With r2SCAN meta-GGA, we obtain for a neutral nitrogen-site vacancy (site 3 of 6) in trigonal MoW₄TaN₆ [P3m1, trigonal] (calculated in a cell of 48 atoms) an average outward relaxation of the first-neighbor shell around the defect of -0.041 Å and a maximum displacement of a host atom from its unrelaxed position of 0.132 Å. Calculations on β-Cr₂N with HSE12s (remark: doubtful: the cells may be in different spin or electronic states, so their differences needn't come from the stated change) yield an electronic DOS in a window of about ±0.2 eV centered on the Fermi energy of 0.298 states/eV per atom. Calculations on phosphorus incorporated on the oxygen sublattice (next to 2 Bi) in rhombohedral MoBi₆O₁₂ [R3̄, rhombohedral] (sublattice concentration 1/24) with GGA-PBEsol yield a net magnetic moment of the simulation cell (spin only) of 1 μB and a largest single-site spin moment (m_max) of 0.409 μB. Calculations on the neutral cesium self-interstitial in monoclinic Pb₂SrCs₂Se₄ [C2/m, monoclinic] (supercell size: 27 atoms, reference: pure elements) with r2SCAN+SOC (remark: doubtful: it includes the strain energy of another functional's geometry) yield a formation energy of 0.45 eV. Calculations on rhombohedral ordered Ga₀.₅Al₀.₅Bi (112̄0) [R3m, rhombohedral] (4.5 Å thick film) with DFT-LDA (remark: doubtful: it includes the strain energy of another functional's geometry) yield a surface formation energy of 0.48 J/m2. With HSE06 hybrid DFT, we obtain for the (10-10) surface of LaNi2Ga [P63/mmc] (7.2 Å film) a computed Eg of 0.00 eV. Calculations on sulfur incorporated on the bromine sublattice in cubic NpCs₂Br₆ [Fm3̄m, cubic] (sublattice concentration 1/24) with GGA-PBEsol (remark: not the ground state; doubtful: the cells may be in different spin or electronic states, so their differences needn't come from the stated change) yield a length of lattice vector a of 10.95 Å and a relative variation of the volume per atom of -0.387 %. With GGA-PBEsol, we obtain for the (010) surface of RuAgO4 [P-1] (14.4 Å film) an electronic DOS in a window of about ±0.2 eV centered on the Fermi energy of 0.441 states/eV per atom.